When PbSr₅O₆ in C2/m, no. 12 is calculated with r²SCAN, the E above hull is 18 meV/atom, the E_coh is 5.07 eV/atom, the crystallographic density Dx is 5.95 g/cm^3 and the formation energy with SOC is -2.647 eV/atom.
We ran r²SCAN on MnFe2Pd9 in P4/mmm and found that its maximum ρλ over the transport axes is 14.0 ×10⁻¹⁶ Ω m² and its charge-current spin polarization Pj is 46 %.
When MoNi4Ru in C2/m is calculated with r²SCAN, the main component Vzz of the EFG tensor at Mo is -0.83 ×10²¹ V/m², the quadrupole asymmetry parameter for molybdenum is 0.78, the magnitude of e²qQ/h at the Mo site is 0.443 MHz, the maximum molybdenum nuclear quadrupole resonance (NQR) frequency is 0.122 MHz, the main component Vzz of the EFG tensor at Ru is -1.99 ×10²¹ V/m² and the quadrupole asymmetry parameter for ruthenium is 0.68.
We ran r²SCAN on BaSr₂P₂O₈ in R3̄m, no. 166 and found that its me* is 1.20 m_e.
Experimentally, WCaO4 (scheelite, I41/a) has a pressure slope of the gap of -2.1 meV/GPa (direct gap) and a bulk modulus of 76.5 GPa (single crystal, 298 K, adiabatic). We ran r²SCAN on WCaO₄ in Cmc2₁, no. 36 and found that its band gap pressure coefficient is 20.6 meV/GPa, its theoretical dE_g/d ln V is -1.87 eV and its inverse volume compressibility is 90.7 GPa.
We ran r²SCAN on Pd₂SmSi in Pnma, no. 62 and found that its ħω_p (intraband, unscreened) is 2.35 eV, its smallest eigenvalue of the unscreened plasma frequency tensor is 1.73 eV, its lowest volume plasmon energy Ep is 14.58 eV, its LSPR quality factor −ε′/ε″ (λ = 633 nm) is 0.01, its solar absorptivity of the opaque material is 46 % and its visible light transmittance of a 10 nm film is 25 %.
When Rh₃NbMg₂ in P3̄m1, no. 164 is calculated with r²SCAN, the maximum ρλ over the transport axes is 40.8 ×10⁻¹⁶ Ω m².
When TeSeF in P1̄, no. 2 is calculated with r2SCAN+rVV10, the 400–700 nm absorption cross section per volume of a sphere in water in the small-particle limit is 14 μm²/μm³ and the 700–1350 nm absorption cross section per volume of a sphere in water in the small-particle limit is 3.0 μm²/μm³.